Simulation summary

Task: estimate the scalar-relativistic r2SCAN result for a free pair of neutral tin and hafnium atoms (lowest-energy electronic state found).
Answer: highest occupied orbital energy (1.5 Å apart) -4.43 eV, highest occupied orbital energy (1.6 Å apart) -4.70 eV, highest occupied orbital energy (1.8 Å apart) -4.72 eV, highest occupied orbital energy (2 Å apart) -4.80 eV, highest occupied orbital energy (2.2 Å apart) -4.78 eV and highest occupied orbital energy (2.4 Å apart) -4.43 eV

Task: estimate the scalar-relativistic r2SCAN result for a free pair of neutral ruthenium and thallium atoms (lowest-energy electronic state found).
Answer: highest occupied orbital energy (0.9 Å apart) -5.56 eV, highest occupied orbital energy (1 Å apart) -5.75 eV, highest occupied orbital energy (1.1 Å apart) -5.51 eV, highest occupied orbital energy (1.2 Å apart) -5.01 eV, highest occupied orbital energy (1.3 Å apart) -4.65 eV and highest occupied orbital energy (1.4 Å apart) -4.41 eV

Q: What does scalar-relativistic r2SCAN give for a free pair of neutral arsenic and bismuth atoms (lowest-energy electronic state found)?
A: The highest occupied orbital energy (0.8 Å apart) is -2.45 eV, the highest occupied orbital energy (0.9 Å apart) is -2.69 eV, the highest occupied orbital energy (1 Å apart) is -3.02 eV, the highest occupied orbital energy (1.1 Å apart) is -3.41 eV, the highest occupied orbital energy (1.2 Å apart) is -3.80 eV and the highest occupied orbital energy (1.3 Å apart) is -4.18 eV.

Q: What does scalar-relativistic r2SCAN give for a free pair of neutral calcium and niobium atoms (lowest-energy electronic state found)?
A: The highest occupied orbital energy (0.25 Å apart) is -4.88 eV, the highest occupied orbital energy (0.3 Å apart) is -5.52 eV, the highest occupied orbital energy (0.35 Å apart) is -3.81 eV, the highest occupied orbital energy (0.4 Å apart) is -4.43 eV, the highest occupied orbital energy (0.45 Å apart) is -4.21 eV and the highest occupied orbital energy (0.5 Å apart) is -4.28 eV.

Q: What does scalar-relativistic r2SCAN give for a free pair of neutral neon and scandium atoms (lowest-energy electronic state found)?
A: The highest occupied orbital energy (1.5 Å apart) is -3.25 eV, the highest occupied orbital energy (1.6 Å apart) is -3.33 eV, the highest occupied orbital energy (1.8 Å apart) is -3.48 eV, the highest occupied orbital energy (2 Å apart) is -3.51 eV, the highest occupied orbital energy (2.2 Å apart) is -3.33 eV and the highest occupied orbital energy (2.4 Å apart) is -3.45 eV.

Task: estimate the scalar-relativistic r2SCAN result for an isolated P⁰–P⁰ atom pair (lowest-energy electronic state found).
Answer: highest occupied orbital energy (0.9 Å apart) -3.90 eV, highest occupied orbital energy (1 Å apart) -4.19 eV, highest occupied orbital energy (1.1 Å apart) -4.80 eV, highest occupied orbital energy (1.2 Å apart) -5.50 eV, highest occupied orbital energy (1.3 Å apart) -6.11 eV and highest occupied orbital energy (1.4 Å apart) -6.56 eV

Q: What does scalar-relativistic r2SCAN give for an isolated pair of neutral Ag and Hf atoms (lowest electronic state found)?
A: The highest occupied orbital energy (0.4 Å apart) is -3.86 eV, the highest occupied orbital energy (0.45 Å apart) is -4.33 eV, the highest occupied orbital energy (0.5 Å apart) is -3.95 eV, the highest occupied orbital energy (0.6 Å apart) is -3.17 eV, the highest occupied orbital energy (0.7 Å apart) is -3.98 eV and the highest occupied orbital energy (0.8 Å apart) is -4.12 eV.

Task: estimate the scalar-relativistic r2SCAN result for a free pair of neutral chromium and barium atoms (lowest-energy electronic state found).
Answer: highest occupied orbital energy (2.2 Å apart) -2.87 eV, highest occupied orbital energy (2.4 Å apart) -2.64 eV, highest occupied orbital energy (2.6 Å apart) -2.41 eV and highest occupied orbital energy (2.8 Å apart) -2.95 eV